According to r2SCAN + SOC, V₆Cr₅Co (Immm, #71) has a MCA constant of 0.0085 MJ/m³, a MCA energy of 0.0007 meV per magnetic atom and a spin part of the magnetisation of 0.17 T.